{"formula": "In-Ga-Zn oxide (amorphous, 2:1:1 metal atomic ratio)", "case": "O atom (bonded to 1 In, 1 Ga and 1 Zn; 2.96 Å from the defect) at an O vacancy (charge 0; the missing O was bonded to 1 In, 1 Ga and 1 Zn; nearest metals Zn at 1.5 Å, Ga at 1.7 Å, In at 2.1 Å, Ga at 2.9 Å and Zn at 3.5 Å)", "xc": "LAK on r2SCAN geometries", "remark": "such values missed their lab check; a learned potential made the glass", "electric quadrupole coupling constant C_Q of the O-17 nucleus [MHz]": 3.83}
{"formula": "In-Ga-Zn oxide (amorphous, 2:1:3 metal atomic ratio)", "case": "O atom (bonded to 1 In, 1 Ga and 2 Zn at 1.86 to 2.32 Å), defect-free, quenched sample 2", "xc": "LAK on r2SCAN geometries", "remark": "such values missed their lab check; a learned potential made the glass; the sign means little, as η is near 1", "electric quadrupole coupling constant C_Q of the O-17 nucleus [MHz]": -2.16}